Calculated properties

Compound & Space group & Functional & Average distance between As and its 3 nearest neighbours [angstrom] \\
\hline
As2Fe2NSr2 & C2/m, monoclinic & DFT (PBEsol) & 2.339 \\